formula & space group & theory & result \\
\hline
hexagonal BaCaAu$_{2}$ & P6$_{3}$/mmc, hexagonal & r2SCAN & magnitude of e²qQ/h at the Ca site 4.21 MHz; max. NQR freq. (Ca) 0.901 MHz \\
orthorhombic LiCu$_{2}$BP$_{2}$O$_{8}$(OH)$_{2}$ & P2$_{1}$2$_{1}$2$_{1}$, orthorhombic & r2SCAN+U & magnitude of e²qQ/h at the B site 0.205 MHz; max. NQR freq. (B) 0.107 MHz \\